Simulation summary

Compound & System & Method & Remark & Solution energy (taking up bixbyite Gd2O3 and giving off monoclinic HfO2) [eV per Gd] \\
\hline
freestanding (001)-oriented monoclinic HfO2 (P21/c) thin film with a thickness of 6 cation layers & 2×1 cell, bare, doped with 2 Gd for Hf and 1 O vacancy per 53 Å² cell, dopants in the outermost cation layer & one-shot HSE06 on r2SCAN+rVV10 orbitals and geometries & not checked against measurements; includes a lasting rearrangement of the host & -0.242 \\